DFT results

- orthorhombic Pd5AuAs2 (space group Immm, #71): DFT (r2SCAN) worst-axis resistivity scaling figure of merit ρ0 × λ 19.2 ×10⁻¹⁶ Ω m²
- orthorhombic Zr2AuB2 (space group Cmmm, #65): DFT (r2SCAN) worst-axis resistivity scaling figure of merit ρ0 × λ 14.3 ×10⁻¹⁶ Ω m²
- orthorhombic Ag5Au6Ge (space group Immm, #71): DFT (r2SCAN) worst-axis resistivity scaling figure of merit ρ0 × λ 14.1 ×10⁻¹⁶ Ω m²
- monoclinic Bi9I2 (space group P2_1/m, #11): r²SCAN+rVV10 worst-axis resistivity scaling figure of merit ρ0 × λ 115 ×10⁻¹⁶ Ω m²
- rhombohedral Cu3Ni3Te8 (space group R-3m, #166): DFT (r2SCAN) worst-axis resistivity scaling figure of merit ρ0 × λ 18.5 ×10⁻¹⁶ Ω m², charge-current spin polarization Pj 24 %
- tetragonal NiPdCu6 (space group P4/mmm, #123): DFT (r2SCAN) worst-axis resistivity scaling figure of merit ρ0 × λ 8.67 ×10⁻¹⁶ Ω m²
- tetragonal Mg5Au4In (space group P4/mmm, #123): DFT (r2SCAN) worst-axis resistivity scaling figure of merit ρ0 × λ 13.4 ×10⁻¹⁶ Ω m²
- orthorhombic SrCaAg2 (space group Pmma, #51): DFT (r2SCAN) worst-axis resistivity scaling figure of merit ρ0 × λ 23.4 ×10⁻¹⁶ Ω m²